We ran r2SCAN+rVV10 on SiMe3(NMe2) adsorbed on amorphous Si3N4 with 4.3 F and 4.3 NH per nm² (undissociated, 0.86 molecules/nm²) (remark: one small patch, and a learned potential made the glass; the surface is metastable, as it has a lower form) and found that its sum of the net atomic Bader charges over the adsorbate is 0.04 e and its ΔE_vac on adsorption is -0.38 eV.
We ran PBEsol on HSE06 geometries on a complex of germanium replacing aluminum and germanium replacing aluminum in w-aluminium nitride (charge -1, spin 1/2, about Cs symmetry, nucleus: Al with 4 N at 1.87 to 1.89 Å, 3.24 Å from the atom with the most spin, mean of 2 alike) (remark: this charge is never the stable one) and found that its aluminum-27 nuclear quadrupole coupling eQV_zz/h is 1.61 MHz and its local spin population from Voronoi analysis is 0.013 electrons.